DFT results

Task: estimate the HSE06 hybrid DFT result for vanadium incorporated on the silicon sublattice in beta-silicon carbide (total magnetic moment 1 μB for q = 0 and 2 μB for q = -1).
Answer: configuration-coordinate difference ΔQ between the q = 0 and q = -1 equilibrium geometries 0.61 amu^½ Å and largest single-atom relaxation between charge states 0 and -1 0.06 Å

Q: What does optB88-vdW on rev-vdW-DF2 geometries give for an ordered monolayer of the thiol C12H10S (R-SH → RS* + ½ H2, R = biphenyl-4-yl) on clean (110) facet of NiAl (3.46 × 10¹⁴ molecules/cm², 2 per cell) (remark: not checked against measurements)?
A: The energy of reaction per attached molecule starting from the unfunctionalised substrate and the gas (negative if downhill) is -1.92 eV.

Task: estimate the HISS result for interstitial H near the interface of amorphous HfO2 on monolayer WSe2 (0.4 Å into the monolayer WSe2 from interface 2, bonded to 1 O at charge +1, bonded to 2 Hf at charge -1, Fermi level at the VBM of monolayer WSe2, against H2 molecules) (remark: one site in one model; not checked against measurements).
Answer: ΔHf (q = +1) -1.60 eV

Task: estimate the harmonic transition-state theory on optB88-vdW//rev-vdW-DF2 result for the conversion of adsorbed HCHO to adsorbed CH2 plus adsorbed oxygen on Rh(111) covered beforehand by 1.3 hfac per nm² (1.57 nm² cell, hfac: hexafluoroacetylacetonate) (remark: the same calculation in rev-vdW-DF2 missed its lab check on clean surfaces' barriers; any barrier to entering the layer is left out).
Answer: log10 of the probability of reaction per impinging gas molecule at 300 °C, provided the layer does not block it -3.0

Q: What does r²SCAN-D4/SMD//B3LYP-D4 give for acid hydrolysis of the Ge–O bond in Ge(OH)3-OSiH3 (a cluster model of SiGe oxide) with aqueous H3O⁺ (microsolvated by 4 extra waters, 1 mol/L etchant, associative route) (remark: this method missed its lab check; probably too high, as the hydronium must stay beside the bond)?
A: The ΔG of the product complex vs. separated reactants (25 °C) is 27.5 kJ/mol.

Q: What does RPBE on rescaled r²SCAN geometries give for the V_Si–Br complex in trimolybdenum silicide (#223) (Br coordinated by 12 Mo) (remark: not checked against measurements; the small cell strains the interstitial, raising its energy)?
A: The interstitial Br–vacancy binding energy without zero-point correction (positive = attractive) is 7.69 eV and the Br–vacancy binding energy (relative to interstitial Br, positive for attraction, with r2SCAN ZPE correction) is 7.72 eV.

Q: What does r2SCAN meta-GGA give for a pair made of titanium incorporated on the aluminum sublattice and germanium incorporated on the aluminum sublattice in wurtzite aluminum nitride (charge state -2)?
A: The mean QTAIM charge q(Al) of 2 atoms 3.4 Å from the centre of the defect is 2.41 e, the Bader atomic charge at a single N site (distance to defect centre: 3.5 Å) is -2.31 e, the Bader atomic charge at a single Al site (distance to defect centre: 3.7 Å) is 2.44 e and the mean QTAIM charge q(N) of 2 atoms 4.2 Å from the centre of the defect is -2.41 e.

Task: estimate the r²SCAN+rVV10 result for SiH3(NMe2) adsorbed on bare amorphous HfO2 (molecularly adsorbed at 0.84 per nm²) (remark: one small patch, and a learned potential made the glass).
Answer: surface distortion energy 1.52 eV, adsorbate strain energy (distortion/interaction analysis) 3.46 eV, interaction energy of the deformed adsorbate and surface -7.13 eV and non-local van der Waals contribution to the adsorption energy -0.46 eV